Simulation summary

Compound	Symmetry	System	Theory	Remark	Result	experiment
NiCu	Cmmm, no. 65	-	DFT-PBE	-	volume 11.4 Å³/atom	-
NiAs-type NiBi	P6₃/mmc, no. 194	uniaxial [0001] strain of +1%	DFT (r2SCAN)	-	lowest optical phonon at the zone centre (negative if imaginary) 92.79 cm⁻¹	-
PtRuGeSi	P4mm, no. 99	-	PET-OMat-S (machine-learned potential)	without LO-TO splitting	top optical phonon 312 cm-1	-
Sn3Ge4Te7	C2/m	-	DFT-PBE	-	lattice constant a 19.01 Å; lattice constant b 4.355 Å; lattice constant c 10.72 Å; density 6.221 g/cm³; mean distance to the nearest neighbour 3.027 Å; β of the conventional cell 112.1 °	-
Zr₂HfTiO₈	Immm, no. 71	-0.8% biaxial strain parallel to (001)	DFT-PBEsol	-	longest distance from Zr to its first shell of neighbours 2.108 Å; strain normal to the (001) plane 0.287 %	-
rutile-type ZrO₂	-	+1.2% biaxial strain parallel to (001)	rigid-ion Morse (force field)	without LO-TO splitting	top optical phonon 898 cm-1	unstrained ZrO2 (monoclinic, P21/c): highest zone-centre phonon = 757 cm⁻¹ (highest Raman-active mode, Raman spectroscopy)
W₂S₃Se	-	nanosheet	DFT (r2SCAN)	doubtful	electron affinity 3.51 eV	-
AuScO₂	P6₃/mmc, no. 194	+1.5% biaxial strain parallel to (0001)	DFT-PBEsol	-	lattice constant a 3.261 Å; lattice constant c 12.02 Å; density 8.220 g/cm³; longest distance from O to its first shell of neighbours 2.119 Å; strain normal to the (0001) plane -0.915 %	-
ZnGe₂O₅	Cmcm, no. 63	-	DFT-PBEsol	-	volume 10.8 Å³/atom	-
Ta₄RhAl₁₁	C222, no. 21	-	MACE-MPA-0 (machine-learned potential)	-	volume 15.4 Å³/atom	-
In₂Ga₅N₇	I-4m2, no. 119	(001) plane strained biaxially by +1.6%, remaining dimensions unchanged	DFT-PBEsol	-	calculated band gap 0.62 eV	-
TiCu	P-6m2, no. 187	-	EAM (force field)	doubtful: it relaxed to a cell whose proportions differ from the given one's by over 8%	elastic constant C44 37.00 GPa; Poisson's ratio (Hill average) 0.345; longitudinal speed of sound in a polycrystal 4.794 km/s; transverse speed of sound in a polycrystal 2.334 km/s; elastic Debye temperature 316.1 K	Cu0.5Ti0.5 (alloy, amorphous): Debye temperature = 326 K (calorimetric, melt-spun ribbon, from low-temperature T^3 term, pulse calorimetry); TiCu (amorphous): Poisson's ratio = 0.36 (293 K)
CuGaSTe	R3m	-	DFT-PBEsol	-	volume 22.3 Å³/atom	-
InAlZnO₄	R3m, no. 160	+1% biaxial strain parallel to (0001)	SevenNet-0 (machine-learned potential)	-	energy relative to the unstrained cell 1.761 meV/atom; mean in-plane stress, positive in tension 2.399 GPa	-
ScYN₂	P3m1, no. 156	-	DFT-PBEsol	-	elastic constant C13 97.04 GPa; elastic constant C33 201.5 GPa; elastic constant C44 104.9 GPa; Poisson's ratio (Hill average) 0.339; longitudinal speed of sound in a polycrystal 6.865 km/s; transverse speed of sound in a polycrystal 3.385 km/s	-
Ge2C3	R3m	on the lattice of Si2C3	r2SCAN+rVV10	-	density of states within about 0.2 eV of the Fermi level 0.125 states/eV per atom	-
BaSrMn2O6	P-6m2	-	DFT-PBEsol	-	largest spin moment on one atom 2.677 μB	-
TaVO5	Pnma	-2.4% biaxial strain in the (001) plane	DFT (r2SCAN)	-	longest distance from V to its first shell of neighbours 1.722 Å; strain normal to the (001) plane 2.879 %	-
wurtzite AlN	-	using the GaN cell parameters	PBE0@PBE	-	calculated smallest direct gap 5.464 eV	unstrained AlN (2H wurtzite, P63mc): band gap = 6.3 eV (direct)
NbV	Pm-3m, no. 221	using the NbW cell parameters	PBE+SOC	-	density of states within about 0.2 eV of the Fermi level 2.017 states/eV per atom; mean Fermi velocity 3.646 10⁵ m/s	-
P₄O₃S₃	C2, no. 5	-	PBE+D3(BJ)	without LO-TO splitting	top optical phonon 777 cm-1	-
MgZnSi₂N₄	P2₁, no. 4	-4.5% strain along [001], no Poisson relaxation	DFT-PBE	-	mean distance to the nearest neighbour 1.804 Å; shortest distance from Si to its first shell of neighbours 1.723 Å; longest distance from Si to its first shell of neighbours 1.756 Å	-
Ga₃PAs₂	Imm2, no. 44	using the Ga₃PSb₂ cell parameters	PBE+D3(BJ)	-	calculated band gap 0.00 eV	-
Nb₃WNi₄Si₄	Pm, no. 6	-	DFT-PBEsol	-	density 8.602 g/cm³; mean distance to the nearest neighbour 2.383 Å; lattice constant a 6.146 Å; lattice constant b 3.631 Å; lattice constant c 7.005 Å; β of the conventional cell 90.59 °	-